DFT results

NbSe2Cl2 in P-1 by HSE12 (remark: doubtful) → electron effective mass m* 1.22 m0
Mn2GeBr6 in C2/m, two-dimensional crystal, 2-layer by vdW-DF-C09 → electron effective mass m* 1.44 m0
MgBeSi2P4 in I-4 by GGA-PBEsol → electron effective mass m* 0.42 m0
MgZnW2O8 in P2 by GGA-PBEsol → electron effective mass m* 1.72 m0
Mo3S2Se3Te in Cm, two-dimensional crystal, layer count 1 by rVV10 → electron effective mass m* 0.60 m0
SrCaNH in Imma by DFT-LDA → electron effective mass m* 0.61 m0
BeCdSe2 in I-42d by r²SCAN → electron effective mass m* 0.18 m0
CaLaAsSe in R3m by r2SCAN+SOC → electron effective mass m* 0.36 m0
Cs2RuO2Cl4 in I4/mmm by HISS+SOC (remark: doubtful) → electron effective mass m* 7.37 m0
Lu2SiGeO7 in Cm by r2SCAN-L → electron effective mass m* 0.45 m0
Zn2SnSe2S2 in P2 by GGA-PBEsol → electron effective mass m* 0.14 m0
Li2RaSnSe4 in I-42m by HSE → electron effective mass m* 0.45 m0
MgZn3Ga2P2N8 in P1 by r2SCAN+D3(BJ)-ATM → electron effective mass m* 0.31 m0
LuScV2O8 in I-4 by LAK (remark: doubtful) → electron effective mass m* 2.90 m0
BeZnGe2As4 in I-42m by HISS → electron effective mass m* 0.13 m0
barium metasilicate (BaSiO3) in R-3m by TASK → electron effective mass m* 0.45 m0
Ba2CaGa2P4 in C2/m by TASK → electron effective mass m* 0.34 m0
Ga2TeSe in Pnma, sheet, 2 layers by PBEsol+D3 (remark: doubtful: the result may have an error that comes from the set-up or the analysis) → electron effective mass m* 0.20 m0
Pb2CdSnSe4 in R3m by revTPSS → electron effective mass m* 0.14 m0
Mg2Ga2S2Se3 in P-3m1, two-dimensional crystal, layer count 1 by TM → electron effective mass m* 0.16 m0
ordered Sn0.5Si2.5N4 in Pm by PBEsol+D3(BJ) → electron effective mass m* 0.64 m0
Ge2ZrF8 in C2/m, sheet, 1 layer by rVV10 (remark: doubtful) → electron effective mass m* 1.91 m0
AlBSb2 in I-42d by HSE → electron effective mass m* 0.33 m0
GaAl3SbPAs2 in Amm2 by HSE → electron effective mass m* 0.27 m0
MgHg3O2S2 in C2 by HSE → electron effective mass m* 0.11 m0
CuTeSeCl in P2_1/c, two-dimensional crystal, 3-layer by r2SCAN+D4 → electron effective mass m* 1.47 m0
Ag2TeCl6 in R-3, two-dimensional crystal, layer count 1 by r2SCAN+D3(BJ) (remark: doubtful) → electron effective mass m* 1.05 m0
chalcopyrite ZnSiSb2 by optB88-vdW (remark: doubtful) → electron effective mass m* 0.15 m0
rhombohedral BiAlO3 in R3c by r²SCAN → electron effective mass m* 0.40 m0
K3Cl2I in P-3m1 by HSE → electron effective mass m* 0.41 m0
ZrOTe in P4/nmm by rVV10 → electron effective mass m* 1.07 m0
Ca3V2O8 in C2/m by GGA-PBEsol → electron effective mass m* 1.92 m0